With DFT (LDA), we obtain for tetragonal TiMnCo2 (P4/mmm) a density of states within about 0.2 eV of the Fermi energy of 0.772 states/eV per atom, a ⟨vF⟩ of 3.001 10⁵ m/s, a spin polarisation near the Fermi level of -17.06 %, a largest atomic spin magnetic moment of 2.619 μB, a magnetocrystalline anisotropy energy (positive for an easy axis) of -0.002 meV atom⁻¹ and a magnetocrystalline anisotropy energy density (positive for an easy axis) of -0.034 MJ/m³.
Calculations on rhombohedral TiInF6 (R-3) with SevenNet-l3i5 (machine-learned potential) (remark: doubtful: it relaxed to a cell whose proportions differ from the given one's by over 8%) yield a volume of 18.9 Å³/atom.
With GFN1-xTB (tight binding), we obtain for monoclinic ZrMo2SnSe8 (P2/m) (remark: doubtful: it relaxed to a cell whose proportions differ from the given one's by over 8%) a density of states within about 0.4 eV of the Fermi energy of 0.554 states/eV per atom, a polycrystalline shear modulus in the Voigt-Reuss-Hill approximation of 11.35 GPa, a Hill-averaged Young's modulus of 31.35 GPa and a VRH Poisson's ratio of 0.381.
Calculations on orthorhombic ZrNb (Pmm2) (lattice parameters set to TaNb values) with DFT-PBEsol yield an average nearest-neighbor distance of 2.805 Å and a ⟨d⟩ from the Zr site to its 8 NNs of 2.854 Å.